Computed values

Crystal; Case; Functional; Remark; Result
F⁻-induced Al–N bond scission in the AlN model cluster Al(OH)₂(H₂O)-NHAl(OH)₂(H₂O) in water; pathway with the entering group first bound to the metal, at 1 M etchant with 3 more explicit waters; r2SCAN-D4/SMD//B3LYP-D4; "this method missed its lab check; the change with temperature is unreliable; the metal has fewer neighbors than in many solids, so may react far more easily than its film; the metal may hold too few waters; ωB97M-V's barriers on metals are below measured ones; forms with a further bridge, which can be much lower, were left out"; log10 of the per-bond transition state theory rate in s⁻¹ at 80 °C in 1 M etchant 5.5
aqueous Si-O bond rupture in the Si(NHSiH₃)₂(OH)-OSiH₃ cluster model of Si oxynitride with HF as the etching species; extra explicit waters: 3, etchant: 1 M, mechanism: associative; ωB97M-V/C-PCM//B3LYP-D4; "this method missed its lab check; the change with temperature is unreliable"; log10 of the per-bond transition state theory rate in s⁻¹ at 80 °C in 1 M etchant 2.1
Si(OSiH₃)F₂–OSiH₃ + H2O (aqueous Si–O cleavage assisted by H₂SO₄, SiO₂ cluster model); extra explicit H2O: 3, etchant: 1 mol/L, preassociated, mechanism: associative; LC-ωPBE-D3(BJ)/SMD//B3LYP-D4; "this method missed its lab check; the change with temperature is unreliable"; "log10(k_Eyring/s⁻¹) per bond at 80 °C with 1 mol/L pre-associated etchant 1.8; log10(k_Eyring/s⁻¹) per bond at 160 °C with 1 mol/L pre-associated etchant 1.9"
aqueous cleavage of the Zn-O bond of Zn(OH)(H2O)2-OIn(OH)2(H2O) (a cluster model of an oxide of In, Ga, Zn or Sn, such as IGZO or ITO) by HF with H3O⁺; pathway with the new ligand coordinating to the metal first, 3 additional explicit waters, preformed etchant complex at 1 mol/L; r2SCAN-D4/SMD//B3LYP-D4; "this method missed its lab check; the change with temperature is unreliable; the metal has fewer neighbors than in many solids, so may react far more easily than its film; the metal may hold too few waters; ωB97M-V's barriers on metals are below measured ones; forms with a further bridge, which can be much lower, were left out"; log10(k_Eyring/s⁻¹) per bond at 80 °C with 1 mol/L pre-associated etchant 6.5
oxidative attack of H₂O₂ on the Si–Si bond of Si(OH)₂F–SiH₃ (a cluster representing silicon) in water; with 3 extra water molecules treated explicitly, 1 mol L⁻¹ etchant, oxidation via a multistep mechanism; PBE0-D3(BJ)/SMD//B3LYP-D4; "this method missed its lab check; the change with temperature is unreliable"; log10 of the per-bond transition state theory rate in s⁻¹ at 80 °C in 1 M etchant 1.4
Si-N bond breaking by HF(aq) in SiCN modeled as a Si(OH)₃-NHSi(CH₃)₃ cluster; extra explicit waters: 3, etchant: 1 M, mechanism: associative; LC-ωPBE-D3(BJ)/SMD//B3LYP-D4; "this method missed its lab check; the change with temperature is unreliable; ωB97M-V's Si-N barriers are far below those from measured etch rates"; log10 of the per-bond transition state theory rate in s⁻¹ at 80 °C in 1 M etchant 7.3
Si–O bond cleavage in SiF₃-OSiH₃ (SiO₂ cluster model) by HF with acetic acid in aqueous solution; extra explicit H2O: 3, etchant: 1 mol/L, preassociated, mechanism: associative; LC-ωPBE-D3(BJ)/SMD//B3LYP-D4; "this method missed its lab check; the change with temperature is unreliable"; log10(k_Eyring/s⁻¹) per bond at 80 °C with 1 mol/L pre-associated etchant 7.2
cleavage of the Si–N bond by aqueous HF₂⁻ in the Si(NH₂)₃-N(CH₃)SiH₃ cluster model of SiCN; extra explicit waters: 3, etchant: 1 M, mechanism: associative; PBE0-D3(BJ)/SMD//B3LYP-D4; "this method missed its lab check; the change with temperature is unreliable; probably overstates the barrier, as another protonated group would leave first; ωB97M-V's Si-N barriers are far below those from measured etch rates"; log10 of the per-bond transition state theory rate in s⁻¹ at 80 °C in 1 M etchant 4.0
aqueous cleavage of the Ge-Si bond of Ge(OSiH3)3-SiH3 (a cluster model of SiGe under its native oxide) by HF; 3 extra explicit H2O, [etchant] = 1 M, direct route, no adduct; PBE0-D3(BJ)/SMD//B3LYP-D4; "this method missed its lab check; the change with temperature is unreliable; ωB97M-V's barriers for Ge and SiGe are far above those from measured etch rates"; log10 of the per-bond transition state theory rate in s⁻¹ at 80 °C in 1 M etchant -17.0
HF-assisted hydrolysis of the Si–N bond in the silicon nitride cluster model Si(OH)₃-NH₂ in aqueous solution; extra explicit waters: 3, etchant: 1 M, mechanism: associative; DLPNO-CCSD(T)/CBS//B3LYP-D4 plus ωB97M-V/SMD solvation; "this method missed its lab check; the change with temperature is unreliable; another path, with a much lower barrier, may be taken instead; ωB97M-V's Si-N barriers are far below those from measured etch rates"; log10 of the per-bond transition state theory rate in s⁻¹ at 80 °C in 1 M etchant 8.1
the aqueous cleavage of the Sn-O bond of Sn(CH3)(OH)2-OSn(OH)2CH3 (a cluster model of a tin-oxo resist) by NH3; 3 further explicit waters, etchant at 1 mol/L, a path on which the metal first binds the new group; r2SCAN-D4/SMD//B3LYP-D4; "this method missed its lab check; the change with temperature is unreliable; the metal has fewer neighbors than in many solids, so may react far more easily than its film; the metal may hold too few waters; ωB97M-V's barriers on metals are below measured ones; forms with a further bridge, which can be much lower, were left out"; log10 of the per-bond transition state theory rate in s⁻¹ at 80 °C in 1 M etchant 9.1
aqueous cleavage of the Si-O bond of Si(OH)3-OH by HF with HCl; extra explicit H2O: 3, etchant: 1 mol/L, preassociated, mechanism: associative; ωB97M-V/C-PCM//B3LYP-D4; "this method missed its lab check; the change with temperature is unreliable"; log10(k_Eyring/s⁻¹) per bond at 80 °C with 1 mol/L pre-associated etchant 2.3
the aqueous cleavage of the Si-N bond of Si(OH)3-N(SiH3)2 (a cluster model of silicon nitride) by F⁻ with NH4⁺; 3 further explicit waters, etchant at 1 mol/L, its parts already together, associative path; ωB97M-V/C-PCM//B3LYP-D4; "this method missed its lab check; the change with temperature is unreliable; ωB97M-V's Si-N barriers are far below those from measured etch rates"; log10(k_Eyring/s⁻¹) per bond at 80 °C with 1 mol/L pre-associated etchant 3.2
Si–N bond scission by aqueous HF/CH3COOH in the SiN_x model cluster Si(NH₂)₂(OH)-NHSiH₃; extra explicit H2O: 3, etchant: 1 mol/L, preassociated, mechanism: associative; ωB97M-V/C-PCM//B3LYP-D4; "this method missed its lab check; the change with temperature is unreliable; probably overstates the barrier, as another protonated group would leave first; a lower path may exist; ωB97M-V's Si-N barriers are far below those from measured etch rates"; log10(k_Eyring/s⁻¹) per bond at 80 °C with 1 mol/L pre-associated etchant 1.3
aqueous cleavage of the Si-O bond of Si(OH)2F-OSi(OH)3 (a cluster model of SiO2) by water (helped by acetic acid); extra explicit waters: 3, etchant: 1 M, mechanism: associative; ωB97M-V/C-PCM//B3LYP-D4; "this method missed its lab check; the change with temperature is unreliable"; log10 of the per-bond transition state theory rate in s⁻¹ at 80 °C in 1 M etchant 2.2
cleavage of the Ga–N bond by aqueous HF₂⁻ in the Ga(OH)₂(H₂O)-NHGa(OH)₂(H₂O) cluster model of GaN; pathway with the entering group first bound to the metal, at 1 M etchant with 3 more explicit waters; PBE0-D3(BJ)/SMD//B3LYP-D4; "this method missed its lab check; the change with temperature is unreliable; the metal has fewer neighbors than in many solids, so may react far more easily than its film; the metal may hold too few waters; ωB97M-V's barriers on metals are below measured ones; forms with a further bridge, which can be much lower, were left out"; log10 of the per-bond transition state theory rate in s⁻¹ at 80 °C in 1 M etchant 4.5
cleavage of the Si–O bond by aqueous HF₂⁻ in the SiF₃-OSi(OH)F₂ cluster model of SiO₂; extra explicit waters: 3, etchant: 1 M, mechanism: associative; LC-ωPBE-D3(BJ)/SMD//B3LYP-D4; "this method missed its lab check; the change with temperature is unreliable"; log10 of the per-bond transition state theory rate in s⁻¹ at 80 °C in 1 M etchant 8.5
splitting of the Si–Si linkage in Si(SiH₃)F₂-SiH₃ (a molecular model of silicon) by the combined action of two HF in water; extra explicit H2O: 3, etchant: 1 mol/L, preassociated, mechanism: associative; PBE0-D3(BJ)/SMD//B3LYP-D4; "this method missed its lab check; the change with temperature is unreliable"; log10(k_Eyring/s⁻¹) per bond at 80 °C with 1 mol/L pre-associated etchant -2.4
aqueous cleavage of the Si-H bond of Si(OSiH3)3-H (a cluster model of silicon's native oxide) by acid hydrolysis with H3O⁺; extra explicit waters: 3, etchant: 1 M, mechanism: associative; LC-ωPBE-D3(BJ)/SMD//B3LYP-D4; "this method missed its lab check; the change with temperature is unreliable; probably too high, as the hydronium must stay beside the bond"; "log10 of the per-bond transition state theory rate in s⁻¹ at 80 °C in 1 M etchant -9.8; log10 of the per-bond transition state theory rate in s⁻¹ at 160 °C in 1 M etchant -7.7"
the aqueous cleavage of the Si-O bond of Si(OSiH3)(OH)2-OSiH3 (a cluster model of SiO2) by two HF; 3 further explicit waters, etchant at 1 mol/L, its parts already together, associative path; ωB97M-V/C-PCM//B3LYP-D4; "this method missed its lab check; the change with temperature is unreliable"; log10(k_Eyring/s⁻¹) per bond at 80 °C with 1 mol/L pre-associated etchant 0.7
the aqueous cleavage of the Ge-O bond of Ge(OH)3-OGe(OH)3 (a cluster model of GeO2) by two HF; 3 further explicit waters, etchant at 1 mol/L, its parts already together, associative path; LC-ωPBE-D3(BJ)/SMD//B3LYP-D4; "this method missed its lab check; the change with temperature is unreliable"; log10(k_Eyring/s⁻¹) per bond at 80 °C with 1 mol/L pre-associated etchant 5.0
rupture of the Si–N bond of Si(OH)₃-NH₂ (a molecular model of silicon nitride) by a water molecule aided by the H₂PO₄⁻ anion under aqueous conditions; extra explicit waters: 3, etchant: 1 M, mechanism: associative; ωB97M-V/C-PCM//B3LYP-D4; "this method missed its lab check; the change with temperature is unreliable; ωB97M-V's Si-N barriers are far below those from measured etch rates"; "log10 of the per-bond transition state theory rate in s⁻¹ at 80 °C in 1 M etchant 7.1; log10 of the per-bond transition state theory rate in s⁻¹ at 160 °C in 1 M etchant 6.3"
the aqueous cleavage of the Si-O bond of Si(OH)F2-OSiH3 (a cluster model of SiO2) by HF with H3PO4; 3 further explicit waters, etchant at 1 mol/L, its parts already together, associative path; ωB97M-V/C-PCM//B3LYP-D4; "this method missed its lab check; the change with temperature is unreliable"; "log10(k_Eyring/s⁻¹) per bond at 80 °C with 1 mol/L pre-associated etchant 2.1; log10(k_Eyring/s⁻¹) per bond at 160 °C with 1 mol/L pre-associated etchant 2.2"
the aqueous cleavage of the Si-F bond of Si(OH)F2-F by acid hydrolysis with H3O⁺; 3 further explicit waters, etchant at 1 mol/L, associative path; DLPNO-CCSD(T)/CBS//B3LYP-D4 plus ωB97M-V/SMD solvation; "this method missed its lab check; the change with temperature is unreliable; probably too high, as the hydronium must stay beside the bond"; "log10 of the per-bond transition state theory rate in s⁻¹ at 80 °C in 1 M etchant -2.3; log10 of the per-bond transition state theory rate in s⁻¹ at 160 °C in 1 M etchant -1.4"